Calculated properties

With r2SCAN, we obtain for Th2RuRhGe2 in Imm2 a net magnetic moment of 0.00 μB/atom. With r²SCAN+rVV10, we obtain for CsCrBrCl2 in Cc a net magnetic moment of 0.00 μB/atom. Calculations on VMnSb in P4/nmm with r2SCAN (remark: the magnetic order is undecided) yield a net magnetic moment of 0.32 μB/atom. With PBE, we obtain for Bi2O3 in P42/nmc a net magnetic moment of 0.00 μB/atom. With r²SCAN+U, we obtain for CrTaOCl5 in P1 a net magnetic moment of 0.00 μB/atom. Calculations on HfNi2Si3 in I4/mmm with r2SCAN yield a net magnetic moment of 0.00 μB/atom. With PBE, we obtain for K2TiS3 in C2/c a net magnetic moment of 0.00 μB/atom. Calculations on gamma-TeO2 with PBE yield a net magnetic moment of 0.00 μB/atom. With r2SCAN, we obtain for Cs2PdI4Cl2 in I4/mmm a net magnetic moment of 0.00 μB/atom. With PBE, we obtain for hexagonal Rb3Sb a net magnetic moment of 0.00 μB/atom. Calculations on Ca2Sc2CSb2 in I4/mmm with r²SCAN+rVV10 yield a net magnetic moment of 0.00 μB/atom. With r²SCAN+rVV10, we obtain for GdLuCu2Se4 in Pc a net magnetic moment of 0.00 μB/atom. With PBEsol, we obtain for SrCa2SnS4 in P2/m a net magnetic moment of 0.00 μB/atom. With r²SCAN+rVV10, we obtain for CoVO2(OH)2 in P21 a net magnetic moment of 0.00 μB/atom. With r2SCAN, we obtain for Ba2BiF in R-3m a net magnetic moment of 0.00 μB/atom. With r2SCAN, we obtain for CsKO in Cmcm a net magnetic moment of 0.00 μB/atom. Calculations on V14Se3S25 in P3 with r²SCAN+rVV10 (remark: the magnetic order is undecided) yield a net magnetic moment of 0.00 μB/atom. Calculations on Ag2TiTeO6 in R3 with PBE yield a net magnetic moment of 0.00 μB/atom. Calculations on EuRhGeH in P4/nmm with r2SCAN yield a net magnetic moment of 1.70 μB/atom. Calculations on LiRhSe2 in Pnnm with r²SCAN+rVV10 yield a net magnetic moment of 0.00 μB/atom. Calculations on ErRhTe in F-43m with PBE (remark: 4f moments left out) yield a net magnetic moment of 0.00 μB/atom. Calculations on MgZrN2 in P4/mmm with r2SCAN yield a net magnetic moment of 0.00 μB/atom. With r2SCAN, we obtain for LuRhO3 perovskite a net magnetic moment of 0.00 μB/atom. With r2SCAN, we obtain for FeSc2O4(OH) in P3m1 a net magnetic moment of 0.00 μB/atom. Calculations on CuPtF6 in P-1 with r²SCAN+rVV10 yield a net magnetic moment of 0.12 μB/atom. With r2SCAN, we obtain for KHgBO3 in P21/m a net magnetic moment of 0.00 μB/atom. With HSE06, we obtain for ordered K0.5Na0.5AlTe2 in I-4 a net magnetic moment of 0.00 μB/atom. Calculations on BaCaSiO4 in P3m1 with r2SCAN yield a net magnetic moment of 0.00 μB/atom. With r²SCAN+rVV10, we obtain for Gd5O4(SeO3)2Br3 in C2/m (remark: the magnetic order is undecided) a net magnetic moment of 0.00 μB/atom. With r2SCAN, we obtain for Zr2Pd3ZnIn2 in R3m a net magnetic moment of 0.00 μB/atom. With r2SCAN, we obtain for KAgBi2Se4 in R-3m a net magnetic moment of 0.00 μB/atom. Calculations on Mg4Pd5 in I4/mmm with r2SCAN yield a net magnetic moment of 0.00 μB/atom.